HSE run on O interstitial near the o-Hf0.5Zr0.5O2(100)/a-Al2O3 interface, depth of 4.1 Å in amorphous Al2O3 from interface 1, 3 Al neighbor(s) in charge state 0, 3 Al neighbor(s) in charge state -2 (remark: one site in one model; the defect moves or rebonds away from this site) finished: total spin magnetic moment (q = 0) = 0.00 Bohr magnetons, nearest-neighbour distance of the O atom (O–Al), q = 0 = 1.759 angstrom, IAO charge of the O atom, charge state 0 = -0.89 e
HISS run on vacant O site near the interface of (001)-oriented monoclinic ZrO2 on amorphous SiO2, 6.2 Å into the amorphous SiO2 from interface 2, at a site bonded to 2 Si, Fermi level at the VBM of monoclinic ZrO2, against O2 molecules (remark: one site in one model; not checked against measurements) finished: E_form(q = 0) = 6.01 eV
GGA-PBEsol run on single Pd atom on bare low-quartz SiO2(0001) whose surface is closed by siloxane bridges (remark: the same calculation in r2SCAN+rVV10 missed its lab check on barriers) finished: adatom migration barrier for hopping in the most favorable direction = 0.064 eV
r²SCAN run on amorphous In-Zn mixed oxide with a molar In-to-Zn ratio of 1:3, O atom (bonded to 1 In and 3 Zn; 3.20 Å from the defect) at an O vacancy holding two H (charge 0; as two H on metals; the missing O was bonded to 1 In and 3 Zn; nearest metals In at 2.0 Å, Zn at 2.1 Å, Zn at 2.1 Å, Zn at 2.3 Å and In at 3.3 Å) (remark: such values missed their lab check; a learned potential made the glass; the sign means little, as η is near 1) finished: NQCC C_Q for ¹⁷O = -2.59 MHz, EFG asymmetry parameter η = 0.90
PBE0-D3(BJ) run on the gas-phase reaction [B(SiH3)3]2 → 2 B(SiH3)3 (remark: not checked against measurements) finished: entropy of reaction, ΔS_rxn (T = 298 K, P = 1 bar) = 211 J/(mol K)
HSE run on GaN, (Ca_Ga–Ca_Ga) defect complex, lowest-energy configuration for each charge state (remark: the pair may not be bound; not checked against measurements) finished: lowest eigenvalue of the elastic dipole tensor in charge state -2, with the Fermi level at the VBM (positive for lattice expansion) = 24.2 eV, intermediate principal component of the defect elastic dipole in charge state -2, Fermi energy at the valence-band maximum, positive for a defect that expands the host = 30.1 eV, P_max(q = -2, EF = E_VBM), largest eigenvalue of the elastic dipole tensor (positive = expansion) = 30.3 eV
HISS run on bixbyite Y2O3, Cu_Y, 6-fold O-coordinated Y site, mean distance 2.28 Å, total magnetic moment 1 μB for q = +1 and 2 μB for q = 0, metastable configuration for q = 0 (remark: such values missed their lab check) finished: relaxation energy in charge state +1, from the equilibrium geometry of charge state 0 = 1.21 eV, Huang–Rhys factor for lattice relaxation after the charge-state change 0 → +1, evaluated in charge state +1 = 25, energy of the effective phonon mode at charge +1, 1D configuration coordinate for the +1/0 transition = 43 meV, relaxation energy in charge state 0, from the equilibrium geometry of charge state +1 = 1.47 eV, Huang–Rhys factor for lattice relaxation after the charge-state change +1 → 0, evaluated in charge state 0 = 32, energy of the effective phonon mode at charge 0, 1D configuration coordinate for the +1/0 transition = 42 meV
GGA-PBEsol run on H-terminated Ge(111) (one H per surface Ge atom), band of the skeletal bend at Hf bonded to Ge and three N (mixed with the skeletal bend at N bonded to two C and Hf; torsion of CH3 bonded to N; one mode per cell) at the reacting site after the step Ge-H* + Hf(NMe2)4 → Ge-Hf(NMe2)3* + HNMe2, slab model with a cell area of 1.2 nm² (remark: not checked against measurements; the product may have lower forms) finished: infrared intensity per cell for polarization perpendicular to the surface = 7.3 km/mol
HSE run on α-Al2O3, Zr_Al, total magnetic moment 0 μB for q = +1 and 1 μB for q = 0 (remark: such values missed their lab check) finished: emission FWHM at 0 K for hole capture in charge state 0 = 0.73 eV
PBEsol on r2SCAN geometries run on NbSi2 (P6222, hexagonal), gold impurity atoms dissolved, chemical potentials bounded by the elemental phases or spontaneous vacancy formation, competing compounds not considered (remark: the same calculation in r2SCAN missed its lab check) finished: equilibrium activation energy for diffusion by the Si vacancy mechanism, relative to its most stable site (Nb-rich limit) = 2.46 eV, Q (V_Si mechanism, equilibrium, Si-rich, from the most stable site) = 3.81 eV
HSE06 on r2SCAN geometries run on Ni atom dissolved interstitially in amorphous Zr2Al2O7, charge: 0, configurational average over supercells (remark: not checked against measurements; a learned potential made the glass; charge or spin leaves the guest in some cells; an electronic state is unsure) finished: overall barrier to travel 10 Å from the most stable position = 1.84 eV
r2SCAN+rVV10 on rescaled r2SCAN geometries run on MoN (Pnma, orthorhombic), bound S–vacancy pair, with the vacancy on the N site,, S coordinated by 6 Mo and 6 N, vacancy formation energy included, S referenced to S2 gas and removed N to elemental N (remark: not checked against measurements; the defect's cell may have distorted, which slightly raises its energy) finished: energy of solution ΔE_sol (ZPE not included) = 1.24 eV, E_sol incl. r2SCAN ZPE = 1.30 eV
r2SCAN+rVV10 run on threefold As with two Ga and one As neighbour, carrying a dangling bond, near the interface of Al2O3 on As-terminated GaAs(001), 1.6 Å into the GaAs from interface 2, the lower As-terminated (001) face of GaAs against Al2O3, total charge 0, reaction: among the atoms of As-H + HF, a step that breaks As-H, As-H, Ga-As and Al-F and forms As-As, As-H, Ga-H, Al-F, O-Al and Al-F (remark: one path at one site in one model; an end point may not be fully relaxed; the path dips below its start; not checked against measurements) finished: energy of the final state relative to the initial state = 0.49 eV
ωB97M-V//ωB97X-D3(BJ) run on reaction of WCl5 with H2O2 to form W(OOH)Cl4 and HCl in the gas phase finished: ratio of the Eckart tunneling-corrected to the uncorrected rate constant for the highest TS at 100 °C = 1.5, ratio of the Eckart tunneling-corrected to the uncorrected rate constant for the highest TS at 200 °C = 1.3, ratio of the Eckart tunneling-corrected to the uncorrected rate constant for the highest TS at 300 °C = 1.2, ratio of the Eckart tunneling-corrected to the uncorrected rate constant for the highest TS at 400 °C = 1.1
harmonic transition-state theory on r2SCAN+rVV10//rev-vdW-DF2 run on splitting of adsorbed CF into adsorbed carbon and fluorine atoms on the ruthenium (0001) surface already carrying 3.9 carbon atoms per square nanometer, periodic surface cell of 1.02 square nanometres (remark: the same calculation in rev-vdW-DF2 missed its lab check on clean surfaces' barriers; the layer rearranges into a higher form than its reference, and a lower one may exist; the search may have missed a lower arrangement of the layer) finished: log10(kf/s⁻¹) at 200 °C = -1.3, log10(kf/s⁻¹) at 300 °C = 1.2, log10(kf/s⁻¹) at 400 °C = 2.9, base-10 logarithm of the per-site reverse rate constant in s⁻¹ at 300 °C and unit coverages = 2.2
harmonic transition-state theory on r2SCAN+rVV10//rev-vdW-DF2 run on reaction Al(CH3)3* → Al(CH3)2* + CH3* on Al/Sc-terminated Al3Sc(111) precovered with 2.5 Me-amd per nm², 2.03 nm² cell, Me-amd: N,N'-dimethylacetamidinate (remark: the same calculation in rev-vdW-DF2 missed its lab check on clean surfaces' barriers; the layer rearranges into a higher form than its reference, and a lower one may exist; the barrier may be too high, as the path starts above the reactants' lowest state; the surface itself rearranges) finished: log10(kf/s⁻¹) at 200 °C = 3.1, log10(kf/s⁻¹) at 300 °C = 4.6, log10(kf/s⁻¹) at 400 °C = 5.7